Q: What does r2SCAN+rVV10 on rescaled r2SCAN geometries give for boron hopping between interstitial positions in Mo2C (space group Pbcn) (remark: not checked against measurements)?
A: The activation barrier for 3D migration neglecting zero-point vibrational energy is 2.84 eV and the migration energy Em for three-dimensional diffusion including r2SCAN ZPE is 2.83 eV.

Task: estimate the r2SCAN+rVV10 on rescaled r2SCAN geometries result for fluorine hopping between interstitial positions in Ti2CN (space group I4_1/amd) (stable configuration: substitutional F on the N sublattice plus the ejected N atom) (remark: not checked against measurements; the lowest interstitial has a host atom off its site, which may take a high barrier to reach; in the undisturbed crystal it would dissolve less, bind to vacancies much more strongly and perhaps move faster; reaching this path from the most stable site may cost more).
Answer: activation barrier for 3D migration neglecting zero-point vibrational energy 2.10 eV and migration energy Em for three-dimensional diffusion including r2SCAN ZPE 2.10 eV

Task: estimate the DFT-r2SCAN result for B migration by the interstitial mechanism in NbC (space group Fm-3m) (remark: not checked against measurements).
Answer: activation barrier for 3D migration neglecting zero-point vibrational energy 1.23 eV and Em (3D diffusion, with ZPE) 1.22 eV

Q: What does r2SCAN+rVV10 on rescaled r2SCAN geometries give for phosphorus hopping between interstitial positions in TiN (space group Fm-3m) (stable configuration: substitutional P on the N sublattice plus the ejected N atom) (remark: not checked against measurements; the small cell strains the interstitial, raising its energy; the small cell strains the saddle, raising its energy; a lower path may have been missed)?
A: The activation barrier for 3D migration neglecting zero-point vibrational energy is 1.84 eV and the migration energy Em for three-dimensional diffusion including r2SCAN ZPE is 1.81 eV.